crystal	space group	case	method	remark	result
tetragonal BeCdGe2P4	I-4	-	GGA-PBEsol	-	lowest Γ-point phonon frequency excluding acoustic modes (imaginary reported as negative) 88.67 cm⁻¹
tetragonal Mg2SeTe	I-42d	ε_biax = +2.4% in the (001) plane	r²SCAN	-	lowest Γ-point phonon frequency excluding acoustic modes (imaginary reported as negative) 71.30 cm⁻¹; average high-frequency dielectric constant 4.678; isotropically averaged refractive index n(λ → ∞) 2.163; double refraction (ne − no) -0.013
orthorhombic In2S	Cmcm	ε_biax = -3% in the (001) plane	GGA-PBEsol	-	lowest Γ-point phonon frequency excluding acoustic modes (imaginary reported as negative) -28.58 cm⁻¹
cubic V6CuAu	Pm-3	-	MACE-MPA-0 (machine-learned potential)	-	lowest Γ-point phonon frequency excluding acoustic modes (imaginary reported as negative) 83.99 cm⁻¹
tetragonal CaSn2Sb	P4/mmm	-	GGA-PBEsol	-	lowest Γ-point phonon frequency excluding acoustic modes (imaginary reported as negative) 56.93 cm⁻¹
cubic TeN2	Fd-3m	-	HSE	-	lowest Γ-point phonon frequency excluding acoustic modes (imaginary reported as negative) -233.3 cm⁻¹
W3Ta8Mo	Immm	at 8 GPa	EAM (force field)	-	lowest Γ-point phonon frequency excluding acoustic modes (imaginary reported as negative) 70.93 cm⁻¹
trigonal InGaAlP3	P3m1	ε_biax = +0.5% in the (0001) plane	GGA-PBEsol	-	lowest Γ-point phonon frequency excluding acoustic modes (imaginary reported as negative) 57.44 cm⁻¹; isotropic average of the lattice thermal conductivity tensor at 300 K 31.24 W m⁻¹ K⁻¹; κL perpendicular to c at 300 K 35.48 W m⁻¹ K⁻¹; c-axis phonon thermal conductivity κph at T = 300 K 22.76 W m⁻¹ K⁻¹; lattice thermal conductivity (κxx + κyy + κzz)/3 at 300 K with one isotope per element 31.75 W m⁻¹ K⁻¹
tetragonal HfGeAs	P4/nmm	-	GGA-PBEsol	-	lowest Γ-point phonon frequency excluding acoustic modes (imaginary reported as negative) 79.45 cm⁻¹; phonon-induced electrical resistivity parallel to the basal plane at 300 K 13.61 uOhm cm; 300 K lattice-scattering resistivity along c 67.24 uOhm cm; λ 0.462; conduction-electron mean free path at 300 K 8.850 nm
tetragonal IrAgCu2	P4/mmm	under 10 GPa pressure	HSE	-	lowest Γ-point phonon frequency excluding acoustic modes (imaginary reported as negative) 97.22 cm⁻¹
cubic Ba2MgSeO6	Fm-3m	-	GGA-PBEsol	-	lowest Γ-point phonon frequency excluding acoustic modes (imaginary reported as negative) 134.9 cm⁻¹; double refraction (ne − no) 0.000
orthorhombic SiSnO4	Cmmm	-	r²SCAN	-	lowest Γ-point phonon frequency excluding acoustic modes (imaginary reported as negative) 150.2 cm⁻¹; isotropic average of the lattice thermal conductivity tensor at 300 K 29.97 W m⁻¹ K⁻¹; lattice thermal conductivity (κxx + κyy + κzz)/3 at 300 K with one isotope per element 31.16 W m⁻¹ K⁻¹
tetragonal HfThCl8	I-4m2	(110) biaxial strain, ε∥ = +1.5%, ε⊥ = 0	r²SCAN	-	lowest Γ-point phonon frequency excluding acoustic modes (imaginary reported as negative) 42.58 cm⁻¹; average high-frequency dielectric constant 3.749; isotropically averaged refractive index n(λ → ∞) 1.936
orthorhombic Ga3AlN3Sb	Amm2	-	HSE	-	lowest Γ-point phonon frequency excluding acoustic modes (imaginary reported as negative) 62.43 cm⁻¹
monoclinic Ti4NO	P2/m	-	MACE-MPA-0 (machine-learned potential)	-	lowest Γ-point phonon frequency excluding acoustic modes (imaginary reported as negative) 160.2 cm⁻¹
rhombohedral CuMoF6	R-3	-	SevenNet-0 (machine-learned potential)	doubtful: it relaxed to a cell whose proportions differ from the given one's by over 8%	lowest Γ-point phonon frequency excluding acoustic modes (imaginary reported as negative) -107.0 cm⁻¹
tetragonal CdZnGe2Bi4	I-4	ε_biax = -3% in the (001) plane	MACE-MPA-0 (machine-learned potential)	-	lowest Γ-point phonon frequency excluding acoustic modes (imaginary reported as negative) 17.15 cm⁻¹
trigonal Hf3TaP4	P3m1	-	GGA-PBEsol	-	lowest Γ-point phonon frequency excluding acoustic modes (imaginary reported as negative) 85.01 cm⁻¹
tetragonal WPtAg	P4/nmm	ε_biax = +2.4% in the (001) plane	GGA-PBEsol	-	lowest Γ-point phonon frequency excluding acoustic modes (imaginary reported as negative) 29.10 cm⁻¹
tetragonal Ga2AlNAs2	I-4m2	under 5 GPa pressure	PET-OMat-S (machine-learned potential)	-	lowest Γ-point phonon frequency excluding acoustic modes (imaginary reported as negative) 67.78 cm⁻¹
cubic K2AgRhF6	Fm-3m	-	r²SCAN	-	lowest Γ-point phonon frequency excluding acoustic modes (imaginary reported as negative) -86.01 cm⁻¹; average high-frequency dielectric constant 3.161; isotropically averaged refractive index n(λ → ∞) 1.778; double refraction (ne − no) 0.000
Ti2PdRhZn2In2	P-4m2	-	r²SCAN	-	lowest Γ-point phonon frequency excluding acoustic modes (imaginary reported as negative) -29.92 cm⁻¹
orthorhombic MgMn2NAs	Cmcm	-	GGA-PBEsol	-	lowest Γ-point phonon frequency excluding acoustic modes (imaginary reported as negative) 133.6 cm⁻¹
c-Zr3N4	I-43d	+0.5% biaxial strain in the (110) plane	HSE	-	lowest Γ-point phonon frequency excluding acoustic modes (imaginary reported as negative) 127.9 cm⁻¹